Q: What does HSE06+D3(BJ) give for HgSbAs (space group C2/m, no. 12)?
A: The DOS near E_F (about ±0.2 eV) is 0.290 states/eV per atom.

Task: estimate the GGA-PBEsol result for LaMnO3 (space group C2/m, no. 12) (remark: not the ground state).
Answer: DOS near E_F (about ±0.2 eV) 0.131 states/eV per atom and largest local magnetic moment (spin contribution) 3.015 μB
As measured, LaMnO3 (Pnma) has an ordered moment of 3.7 μB (for Mn).

Q: What does r²SCAN+rVV10 give for GeNS3 (space group R-3, no. 148) (remark: doubtful)?
A: The DOS near E_F (about ±0.2 eV) is 0.213 states/eV per atom.

Task: estimate the AM05 result for V4Pt3Co (space group P4/mmm, no. 123).
Answer: DOS near E_F (about ±0.2 eV) 1.412 states/eV per atom

Q: What does GGA-PBEsol give for SrMg2InGe (space group I4mm, no. 107) (under an applied pressure of 3 GPa)?
A: The DOS near E_F (about ±0.2 eV) is 0.267 states/eV per atom.

Task: estimate the PBEsol+SOC result for Co3Si (space group Fm-3m) (on the lattice of Ru3Si).
Answer: DOS near E_F (about ±0.2 eV) 1.354 states/eV per atom, largest local magnetic moment (spin contribution) 1.759 μB and magnitude of the largest atomic orbital magnetic moment 0.156 μB

Q: What does PBEsol+SOC give for HfPdMn (space group I4mm) (remark: not the ground state)?
A: The DOS near E_F (about ±0.2 eV) is 0.666 states/eV per atom, the largest local magnetic moment (spin contribution) is 3.333 μB and the magnitude of the largest atomic orbital magnetic moment is 0.026 μB.

Task: estimate the AM05 result for CMn2 (space group P-3m1).
Answer: DOS near E_F (about ±0.2 eV) 1.002 states/eV per atom, mean Fermi velocity ⟨v_F⟩ 2.312 10⁵ m/s, DOS spin polarization near E_F 38.61 % and largest local magnetic moment (spin contribution) 1.822 μB

Q: What does r²SCAN give for Ti3S4Te2 (space group P-3m1, no. 164)?
A: The DOS near E_F (about ±0.2 eV) is 0.343 states/eV per atom.

Task: estimate the r²SCAN result for TiMo7 (space group Cmmm, no. 65).
Answer: DOS near E_F (about ±0.2 eV) 0.673 states/eV per atom

Task: estimate the PBEsol+D3(BJ) result for Sr3Cu2O5 (space group Immm, no. 71).
Answer: DOS near E_F (about ±0.2 eV) 0.237 states/eV per atom

Q: What does rev-vdW-DF2 give for AuIn (space group Pnma, no. 62) (+1.2% [100] uniaxial strain)?
A: The DOS near E_F (about ±0.2 eV) is 0.294 states/eV per atom.

Task: estimate the HSE12s result for YRu2GaC (space group Cmcm, no. 63).
Answer: DOS near E_F (about ±0.2 eV) 0.626 states/eV per atom

Q: What does SCAN+rVV10 give for Co3NiCu2 (space group P4mm, no. 99) (ε_biax = +1% in the (001) plane, all other strains zero)?
A: The DOS near E_F (about ±0.2 eV) is 0.630 states/eV per atom, the DOS spin polarization near E_F is -55.53 % and the largest local magnetic moment (spin contribution) is 1.912 μB.

Task: estimate the r²SCAN result for Mn4GaPb3 (space group R3, no. 146).
Answer: DOS near E_F (about ±0.2 eV) 0.539 states/eV per atom, DOS spin polarization near E_F -26.63 % and largest local magnetic moment (spin contribution) 4.021 μB

Q: What does LAK give for Cs5KBi2 (space group P-6m2, no. 187)?
A: The DOS near E_F (about ±0.2 eV) is 0.361 states/eV per atom.

Q: What does r²SCAN give for UAl2 (space group Fd-3m) (+1% uniaxial strain along [001])?
A: The DOS near E_F (about ±0.2 eV) is 1.400 states/eV per atom, the DOS spin polarization near E_F is 59.55 % and the largest local magnetic moment (spin contribution) is 2.536 μB.

Q: What does r²SCAN-L give for PdPtNi6 (space group P-6m2, no. 187) (FM ordering)?
A: The DOS near E_F (about ±0.2 eV) is 1.793 states/eV per atom, the DOS spin polarization near E_F is -82.36 % and the largest local magnetic moment (spin contribution) is 0.731 μB.

Q: What does LDA (VWN) give for A15 Mo3Pt (under an applied pressure of 20 GPa)?
A: The DOS near E_F (about ±0.2 eV) is 0.944 states/eV per atom.

Q: What does GGA-PBEsol give for Ag4CuIn3 (space group P2/m)?
A: The DOS near E_F (about ±0.2 eV) is 0.264 states/eV per atom.

Task: estimate the HSE12s result for TaNbSn4 (space group I422) (+4.5% biaxial strain in the (110) plane, other dimensions held).
Answer: DOS near E_F (about ±0.2 eV) 0.490 states/eV per atom, strain-induced change in total energy 65.38 meV/atom and half-trace of the in-plane stress tensor (compression negative) 9.168 GPa

Task: estimate the r²SCAN+rVV10 result for Mo2RhCo (space group P4/mmm).
Answer: DOS near E_F (about ±0.2 eV) 0.519 states/eV per atom and mean Fermi velocity ⟨v_F⟩ 6.300 10⁵ m/s

Task: estimate the revTPSS result for TaPd6Al (space group P4/mmm, no. 123) (+2% [001] uniaxial strain).
Answer: DOS near E_F (about ±0.2 eV) 0.130 states/eV per atom

Task: estimate the r²SCAN result for La2ZrScGa4 (space group P4/mmm, no. 123).
Answer: DOS near E_F (about ±0.2 eV) 0.649 states/eV per atom